Computed values

[r2SCAN+rVV10] Si(110) with H termination away from the reaction site, reaction Br* + H* → HBr(g) (recombinative desorption) at two top atoms that surface each other across a trough (Si-Br and Si-H), in-plane supercell area 1.25 nm²: ΔZPE of reaction (to separated products) = -0.09 eV